Simulation summary

When YGaO3 (R3c) is calculated with WC (remark: doubtful: it includes the strain energy of another functional's geometry), the mixing energy relative to Y2O3 and Ga2O3 in the R-3c structure is 3.499 meV/atom.